Simulation summary

We ran transition-state theory on r2SCAN+rVV10 on the reaction O-H* + VO(OiPr)3 → O-V(OH)(OiPr)3* (addition across a double bond) on hydroxylated (101) surface of α-cristobalite SiO2, 4.9 OH nm⁻², all single silanols (1.63 nm² cell) (remark: not checked against measurements) and found that its log10 of the rate constant of crossing the barrier in s⁻¹ (from the adsorbed state, 100 °C) is -0.3, its log10 of the rate constant of crossing the barrier in s⁻¹ (from the adsorbed state, 200 °C) is 2.4, its log10 of the rate constant of crossing the barrier in s⁻¹ (from the adsorbed state, 300 °C) is 4.1 and its log10 of the rate constant of crossing the barrier in s⁻¹ (from the adsorbed state, 400 °C) is 5.3.